DFT results

Calculations on Al4Ga4As7Sb (space group #8) with PBEsol yield a calculated largest E_g near the Fermi energy of 0.554 eV and a calculated energy gap between occupied and unoccupied states of 0.554 eV. Calculations on LaFe2Si (lanthanum iron silicide) (space group #166) with PET-OMat-S (machine-learned potential) yield an elastic tensor component C44 of 19.48 GPa, a Poisson's ratio ν_H in the Hill approximation of 0.314, a longitudinal acoustic velocity (polycrystalline average) of 4.803 km/s, a shear sound speed (polycrystalline) of 2.499 km/s and a θ_D from elastic constants of 315.0 K. With HSE06, we obtain for Mn2FeCo (space group I-4m2) a calculated band gap E_g of 0.00 eV. Calculations on Te replacing Br in C2NH8Br (space group #11) (substituted fraction x = 1/4) with PBEsol+SOC (remark: doubtful: the moment doesn't fit the electron count, so bands are partly filled on this k-mesh) yield a net spin magnetization integrated over the cell of 0.853 μB, a maximum local spin moment of 0.347 μB and a largest magnitude of the atomic orbital moment μ_L of 0.213 μB. Calculations on As substituting for S (next to 1 Mn and 2 Ti) in TiMnS4 (space group P2/m) (1 in 24) with r2SCAN+rVV10 yield an a of 5.810 Å, a unit-cell parameter b of 3.359 Å, a unit-cell edge length c of 6.223 Å, a ⟨d⟩ from the doped site to its 3 NNs of 2.614 Å and a change in average atomic volume of 0.277 %. With BEEF-vdW, we obtain for Co replacing Fe (8-fold site) in Fe3Ni intermetallic (space group #10) (x_Co = 16.7%) a density of states within about 0.4 eV of the Fermi energy of 0.894 states/eV per atom, a spin polarization near the Fermi level of -58.38 %, a net spin magnetization integrated over the cell of 16.06 μB and a maximum local spin moment of 2.620 μB. With HSE12s, we obtain for HfTiP (space group P31m) a density of states within about 0.4 eV of the Fermi energy of 0.675 states/eV per atom. Calculations on Ti8NiIrCo2 intermetallic (space group #139) with PET-OMat-S (machine-learned potential) yield a bulk modulus B_0 of 148 GPa. With r²SCAN, we obtain for In2BiS (indium bismuth sulfide) (space group #70) an a of 8.509 Å, a unit-cell parameter b of 8.535 Å, a unit-cell edge length c of 11.74 Å, a volumetric mass density of 7.330 g/cm3, an average distance from each atom to its closest neighbor of 2.786 Å and a mean separation ⟨d⟩ between sulfur and its 6 closest neighbors of 2.917 Å. Calculations on the (101) face of WPt3Cu2 intermetallic (space group #123) (t_film = 8.0 Å) with r²SCAN yield a WF of 5.22 eV. With r²SCAN, we obtain for the ordered Ta0.875Nb0.125 (100) surface (space group #139) (t_film = 4.6 Å) a surface energy γ of 2.55 J m-2. Calculations on a neutral Cr vacancy in Ag2Cr3TaS8 (space group R-3m) (28-atom cell, from the pure elements) with PBEsol yield a formation enthalpy of 3.03 eV. With PBEsol, we obtain for the (001) face of RuAs3 (ruthenium arsenide) (space group #2) (t_film = 11.6 Å) a surface energy γ of 1.32 J m-2. With HSE12, we obtain for the (001) face of BaPt4In6 intermetallic (space group #121) (t_film = 14.9 Å) a WF of 3.94 eV. With GAM, we obtain for a 2D form of tungsten telluride (space group #187) (1-layer) an ionization potential (IP) of 4.49 eV. With r2SCAN+rVV10, we obtain for Pb substituting for Mo (site 2 of 4) in W3Mo5 (space group P4mm) (1 in 20) a substitution energy E_sub of 2.59 eV. With r²SCAN, we obtain for Hg2ZnS3 (mercury zinc sulfide) (space group #36) a directionally averaged hole effective mass (harmonic mean) of 0.214 m_0. Calculations on the (110) face of VMn2As (vanadium manganese arsenide) (space group #225) (t_film = 12.0 Å) with PBEsol (remark: doubtful) yield a surface energy γ of 2.22 J m-2. Calculations on Fe2PdMn5Co intermetallic (space group #8) with PBEsol (remark: doubtful) yield a magnetization M of 0.00 Bohr magnetons per atom. Calculations on the (110) face of Zr2Ti2CrN5 (zirconium titanium chromium nitride) (space group #139) (t_film = 6.6 Å) with HSE06 yield a calculated band gap E_g of 0.00 eV. Calculations on Ge replacing Sn in La4SnSb2 (lanthanum tin antimonide) (space group #122) (substituted fraction x = 1/4) with LDA yield a density of states within about 0.4 eV of the Fermi energy of 0.833 states/eV per atom. With GW (G0W0 from r2SCAN), we obtain for Y6S3Te2Se4 (space group #1) a calculated band gap E_g of 2.86 eV. With HSE06+D3(BJ), we obtain for NbCl2I2 (space group #71) a calculated largest E_g near the Fermi energy of 1.889 eV and a calculated energy gap between occupied and unoccupied states of 1.889 eV. With PBEsol, we obtain for a neutral Cu vacancy defect (site 1 of 2) in AgCu6In intermetallic (space group #187) (24-atom host supercell) a density of states within about 0.4 eV of the Fermi energy of 0.289 states/eV per atom. With PET-OMat-S (machine-learned potential), we obtain for Rb2MnCu2Te4 (rubidium manganese copper telluride) (space group #12) (remark: without LO-TO splitting) a highest Γ-point phonon frequency of 211 1/cm. Calculations on a neutral Ca vacancy defect (site 1 of 2) in Ca3AsP2 (space group #189) (36-atom supercell, referenced to the pure elements) with LDA (remark: doubtful: it includes the strain energy of another functional's geometry) yield a formation enthalpy of 4.31 eV. Calculations on a (110)-oriented slab of Fe4CoAl intermetallic (approximately 8 Å thick, with Sn on the outermost Al sites) with r²SCAN yield a WF of 4.60 eV. With PBEsol, we obtain for the B19 RhMo (100) surface (t_film = 8.8 Å) a calculated band gap E_g of 0.00 eV. In experiments on bulk RhMo (phase not stated), the band gap is 0 eV (a metal, no gap). With BEEF-vdW, we obtain for a (110)-oriented slab of Ti2NbCo intermetallic (thickness t ≈ 8 Å (ordered-cell indices)) a WF of 4.27 eV. With LDA, we obtain for a neutral Li interstitial in TeBr4 (space group P-1) (30-atom cell, Br-rich) (remark: doubtful: it includes the strain energy of another functional's geometry) a formation enthalpy of -2.44 eV. With TM, we obtain for the (101) surface of Mg5Sc4 (space group I4/mmm) (8.4 Å film) a WF of 3.52 eV. Calculations on SrCoO6At (space group P312) with PBEsol yield a lowest q = 0 optical phonon frequency ν_opt (minus sign if imaginary) of 119.8 1/cm.